Simulation summary

SrCuSn2Si (I4mm), on the lattice of SrPtSn2Si | hybrid DFT (HSE06) | calculated band gap 0.00 eV
TaNbWSi6 (Fmm2) | WC | calculated band gap 0.00 eV
MgRb$_{2}$Cl$_{2}$Br$_{2}$ (No. 139) | HISS | calculated band gap 6.26 eV
AuLaO$_{2}$ (No. 166) | OFR2 | calculated band gap 2.58 eV
RuB (No. 71) | HISS | calculated band gap 0.00 eV
D022 Al$_{3}$V (No. 139), uniaxial strain ∥ [100]: +1.6% | DFT (r2SCAN) | calculated band gap 0.00 eV
LuKO$_{2}$ (No. 194), fixed KYO$_{2}$ cell | PBE0 | calculated band gap 5.76 eV
VTa$_{5}$ (No. 123), uniaxial strain ∥ [110]: -3% | DFT (r2SCAN) | calculated band gap 0.00 eV